Simulation summary

According to PBE0@PBE, BaCd2P2(10-11) (space group P-3m1, #164) (thickness t = 3.4 Å) has an electron affinity of 2.1 eV.
According to r2SCAN+rVV10, a nanosheet of 1T-stannic selenide (space group P-3m1, #164) (1 layer thick) has an electron affinity of 5.3 eV. In the lab, SnSe2 (P-3m1) shows an electron affinity of 5.18 eV (n-type).
At the HSE06@PBE level, orthorhombic magnesium silicon nitride(100) (thickness t = 13.3 Å) shows an electron affinity of 2.2 eV.
According to DFT-HSE06, the (11-20) surface of wurtzite InSb (space group P63mc) (9.2 Å film) has an electron affinity of 3.5 eV. Measurements on InSb (F-43m) find an electron affinity of 4.57 eV.
At the PBE0@PBE level, InGa2As3(100) (space group Imm2, #44) (thickness t = 6.1 Å) shows an electron affinity of 4.2 eV.
According to rSCAN, the (11-20) surface of Al2NP (space group P3m1) (6.9 Å film) has an electron affinity of 3.6 eV.
At the HSE06@PBE level, zinc-blende gallium mononitride(110) (space group F-43m, #216) (thickness t = 6.4 Å) shows an electron affinity of 3.9 eV. Measurements on GaN (wurtzite, P63mc) find an electron affinity of 4.1 eV (298 K).
At the PBE+D3(BJ) level, a nanosheet of ordered SnS1.4Se0.6 (space group Cm, #8) (1 layer thick) (remark: doubtful) shows an electron affinity of 5.2 eV.
According to DFT-PBE, the (0001) facet of tin(IV) oxide (SnO2) (space group P3121, #152) (thickness t = 8.3 Å) has an electron affinity of 6.0 eV. When SnO2 (P42/mnm) is measured, the electron affinity is 5 eV.
At the DFT-PBE level, zinc-blende Si0.5Ge0.5(110) (space group F-43m, #216) (H-terminated 9.8 Å slab) shows an electron affinity of 3.4 eV.
At the r2SCAN+rVV10 level, a nanosheet of α-tin(II) oxide (space group P4/nmm, #129) (2 monolayers) shows an electron affinity of 3.5 eV. In experiments on SnO (P4/nmm), the electron affinity is 3.8 eV (printed film about 4 nm thick, UPS).
At the DFT-PBE level, K2NiF4-type dibarium stannate(001) (thickness t = 6.6 Å) shows an electron affinity of 0.7 eV.